crystal & space group & case & method & result \\
\hline
MgZr4Se8 & C2/m & - & DFT (r2SCAN) & shortest Zr–Se distance 2.66 angstrom; shortest Mg–Se distance 2.72 angstrom \\
Hf2TaAu & P4/mmm & - & DFT (r2SCAN) & PDOS(E_F) of hafnium 5d orbitals per eV per atom of Hf 0.71; PDOS(E_F) of tantalum 5d orbitals per eV per atom of Ta 1.04; PDOS(E_F) of gold 5d orbitals per eV per atom of Au 0.10 \\
Rb2KCdF6 & P21/c & - & DFT (r2SCAN) & magnitude of the K quadrupole coupling constant 0.307 MHz; highest nuclear quadrupole resonance frequency of potassium 0.163 MHz; principal component of the electric field gradient at the cadmium site 0.42 ×10²¹ V/m²; electric field gradient asymmetry η at the cadmium nucleus 0.59 \\
PbCoTc2O8 & C2/m & - & r2SCAN+U & total magnetic moment per atom 0.1 μB/atom \\
La3Ge3Si & Imm2 & - & DFT (r2SCAN) & ratio of absorption cross-section to particle volume for a small sphere suspended in water at wavelengths of 400 to 700 nm 13 μm²/μm³; ratio of absorption cross-section to particle volume for a small sphere suspended in water at wavelengths of 700 to 1350 nm 6.1 μm²/μm³ \\
Ag5ZnSb & P4/mmm & - & DFT (r2SCAN) & total DOS at the Fermi energy calculated with SOC 0.36 per eV per atom \\
Rh8SbTe2 & Immm & Sb-121 Mossbauer data & DFT (r2SCAN) & isomer shift (IS) at the Sb site relative to InSb 3.05 mm/s; electric quadrupole interaction parameter eQV_zz for antimony 0.56 mm/s; principal component of the electric field gradient at the antimony site -1.29 ×10²¹ V/m²; electric field gradient asymmetry η at the antimony nucleus 0.61 \\
Ca2MgSnN & P4/mmm & - & DFT (r2SCAN) & magnitude of the N quadrupole coupling constant 0.664 MHz; highest nuclear quadrupole resonance frequency of nitrogen 0.498 MHz \\
KAg2HfF8 & P-1 & - & DFT (r2SCAN) & formation enthalpy -2.7 eV atom⁻¹ \\
NaNdS2 & R-3m & - & DFT (r2SCAN) & shear elastic modulus 29.1 GPa; Young's modulus 71.6 GPa; lateral contraction ratio ν 0.23; mass density 3.93 g/cm3; incompressibility K 43.0 GPa; universal anisotropy index A^U 0.42 \\
CaLaPdSn2 & C2/m & - & DFT (r2SCAN) & total DOS at the Fermi energy calculated with SOC 0.43 per eV per atom \\
In8Ga6Sn & R-3 & - & DFT (r2SCAN) & theoretical electronic band gap 0.0 eV \\
Cs3HIBr & P21/m & - & r2SCAN+rVV10 shifted to the HSE06 gap & index of refraction at 589 nm for light polarized 5° from the c-axis 1.73; RI at 589 nm (along b) 1.74; principal refractive index at 589 nm (axis close to the bc-plane normal) 1.75 \\
Fr2TcCl6 & Fm-3m & - & r2SCAN+rVV10 & mean atoms-in-molecules (AIM) charge on Fr 0.89 e; mean atoms-in-molecules (AIM) charge on Tc 1.72 e; mean atoms-in-molecules (AIM) charge on Cl -0.58 e \\
Ba2AlSiP & P21/m & - & r2SCAN+rVV10 & energy separation between the two highest valence bands 0.32 eV \\
Ir4SiP & P4/mmm & - & DFT (r2SCAN) & PDOS(E_F) of iridium 5d orbitals per eV per atom of Ir 0.70; PDOS(E_F) of silicon 3p orbitals per eV per atom of Si 0.21; PDOS(E_F) of phosphorus 3p orbitals per eV per atom of P 0.14 \\
C10H10Cd2N4O10 & P21/c & - & r2SCAN+rVV10 & number of electrons in occupied 2p states per N atom 3.7; N 2p-band center vs. VBM (occupied states) -5.04 eV; number of electrons in occupied 1s states per H atom 0.5; H 1s-band center vs. VBM (occupied states) -7.21 eV \\
Ba2BiGa11O20 & Cm & - & DFT (r2SCAN) & number of electrons in occupied 5p states per Ba atom 5.9; Ba 5p-band center vs. VBM (occupied states) -10.06 eV; number of electrons in occupied 6s states per Bi atom 1.7; Bi 6s-band center vs. VBM (occupied states) -8.06 eV; number of electrons in occupied 6p states per Bi atom 1.3; Bi 6p-band center vs. VBM (occupied states) -3.03 eV \\
TiZnSn & Amm2 & - & DFT (r2SCAN) & mean interband ε″ (800–2500 nm) 33 \\
Ba2ZnCoO2Te2 & P3m1 & - & hybrid DFT (HSE06) & theoretical electronic band gap 2.5 eV \\
GaCrSe3 & Cmc21 & - & r2SCAN+rVV10 & conduction-band effective mass 6.40 m_0 \\
Y6PtSe2S3 & C2/m & - & DFT (r2SCAN) & principal component of the electric field gradient at the selenium site 2.51 ×10²¹ V/m²; electric field gradient asymmetry η at the selenium nucleus 0.26 \\
Mg30NiTiO32 & P4/mmm & - & r2SCAN+U & effective electron mass in the c direction 5.2 m_0 \\
TlGeSbO4 & P21/m & - & r2SCAN+rVV10 shifted to the HSE06 gap & long-wavelength refractive index 2.07; high-frequency relative permittivity 4.29; n at 589 nm 2.15; long-wavelength birefringence 0.071; refractive-index anisotropy at 589 nm 0.092; Abbe value 19 \\
Li4FeO4 & P-1 & - & r2SCAN+U & electron DOS effective mass 3.5 m_0; N_c at room temperature 1.7e+20 per cm³; gap to the next-higher conduction band in the same spin channel 0.14 eV; effective hole mass 4.2 m_0; hole density-of-states effective mass 5.6 m_0; effective density of states for holes at room temperature 3.3e+20 per cm³ \\
Pd15InSn4 & P4/mmm & - & DFT (r2SCAN) & number of electrons in occupied 5s states per Sn atom 1.4; DOS-weighted average of E − E_F over occupied Sn 5s states -7.46 eV; number of electrons in occupied 5p states per Sn atom 2.4; DOS-weighted average of E − E_F over occupied Sn 5p states -4.16 eV \\
SrYAgSn & F-43m & - & DFT (r2SCAN) & number of electrons in occupied 4d states per Y atom 2.0; DOS-weighted average of E − E_F over occupied Y 4d states -2.25 eV; number of electrons in occupied 4d states per Ag atom 9.9; DOS-weighted average of E − E_F over occupied Ag 4d states -5.21 eV; number of electrons in occupied 5s states per Sn atom 1.5; DOS-weighted average of E − E_F over occupied Sn 5s states -7.69 eV \\
ordered SnAs0.5P0.5 & R3m & - & r2SCAN+rVV10 shifted to the HSE06 gap & theoretical offset of the absorption onset above the band gap 0.78 eV; direct absorption edge (α = 10 μm⁻¹) 2.02 eV; direct optical absorption coefficient α at λ = 589 nm 14 per μm; limiting efficiency of a 0.5-micrometre-thick solar cell based on the direct absorption spectrum 13.4 % \\
Cs2Pu2O7 & C2/m & - & DFT (r2SCAN) & saturation magnetic polarisation J_s 0.22 T \\
MgNbO3F & C2/m & - & DFT (r2SCAN) & mean atoms-in-molecules (AIM) charge on Mg 1.78 e; mean atoms-in-molecules (AIM) charge on Nb 2.81 e; mean atoms-in-molecules (AIM) charge on O -1.24 e; mean atoms-in-molecules (AIM) charge on F -0.87 e \\
FeAl2(PO4)3 & P1 & - & r2SCAN+U & average Bader volume of Fe 9.9 Å³; average Bader volume of Al 3.5 Å³; average Bader volume of P 2.7 Å³; average Bader volume of O 19.2 Å³ \\
Sr3Ni2Si3 & Cmcm & - & DFT (r2SCAN) & ħω_p (intraband, unscreened) 3.08 eV; unscreened plasma energy (minimum over polarisation directions) 1.50 eV; lowest plasmon frequency 12.96 eV; negative of the ratio of the real to the imaginary part of the permittivity at 633 nm 0.05; α_s (opaque sample) 49 %; visible transmittance T_vis at a film thickness of 10 nm 44 % \\